Simulation summary

| Formula | Symmetry | System | Functional | Remark | Result |
|---|---|---|---|---|---|
| zinc-blende InP | F-43m | interstitial F, charge -1, no free-carrier scattering, 1e20 defects/cm³, 300 K, relaxation-time approximation | PBEsol (partly with r2SCAN force constants) + T-matrix and Boltzmann transport | the same calculation in r2SCAN missed its lab check on dopants that give free carriers; the defect's scattering is probably a little low | frequency below which phonons carry 50% of the heat 1.3 THz; phonon MFP Λ at κ_cum/κL = 50% 470 nm |
| the reaction SiFN(CH3)2* → SiN(CH3)2* + F* on Si-terminated PtSi(011) (axes b < a < c) | - | - | harmonic transition-state theory on rev-vdW-DF2 | this method missed its lab check on barriers | decadic logarithm of the forward rate coefficient in s⁻¹ at 200 °C 4.4; decadic logarithm of the forward rate coefficient in s⁻¹ at 300 °C 6.0; decadic logarithm of the forward rate coefficient in s⁻¹ at 400 °C 7.1; common logarithm of the rate constant of the back reaction in s⁻¹ per site, at 300 °C and unit coverages 3.9 |
| wurtzite GaN with Gd on 16.7% of the cation sites | - | (0001) film at +2% biaxial strain, one quasi-random Ga40Gd8N48 cell | PBEsol | not checked against measurements | squared thickness-mode coupling factor k_t² 7.8 % |
| CH3N adspecies on the Al termination of Al3Ta(110) | - | - | rev-vdW-DF2 | this method missed its lab check | reaction energy to form it from the gases CH4, NH3 and H2 -0.02 eV |
| elementary step CH3CCCCH3* + * → CH3CCCCH2* + H* on Mo(110) | - | - | rev-vdW-DF2 | - | length of the breaking C-H bond in the transition state 1.60 angstrom; absolute value of the transition-state imaginary frequency, frozen slab 1045 cm⁻¹; net Bader charge on the adsorbate in the activated complex -1.77 e; ZPE difference between transition state and initial state -0.16 eV |
| one Mo atom on a free-standing pristine PtS2 monolayer with the octahedral 1T structure | - | - | RPBE on r2SCAN+rVV10 geometries | not checked against measurements | Eb for penetration through the sheet, from the most stable site 2.08 eV |
| gaseous CoOBr2 | - | name: dibromooxocobalt | binary-encounter-Bethe (BEB) theory on Hartree-Fock orbitals with an ωB97M-V threshold | not checked against measurements; its ionization threshold is unsure; Hartree-Fock's electronic state may differ from DFT's | total ionisation cross section σ_ion for 100 eV electrons 10.5 Å²; total ionisation cross section σ_ion for 200 eV electrons 8.47 Å²; total ionisation cross section σ_ion for 500 eV electrons 5.12 Å²; total ionisation cross section σ_ion for 1000 eV electrons 3.16 Å² |
| intermediate in the aqueous cleavage of the Ge-F bond of [GeF4-F]⁻ by water (helped by HF) | - | 3 further explicit waters, etchant at 1 mol/L, associative path; at this point: adduct | ωB97M-V/SMD//B3LYP-D4 | - | Wiberg bond index (WBI) for the Ge-F bond to the departing group 0.48; IAO net charge q(Ge) of the central atom 1.88 e; IAO charge on the leaving F -0.60 e; bond order (Wiberg) of the new Ge–O linkage 0.43 |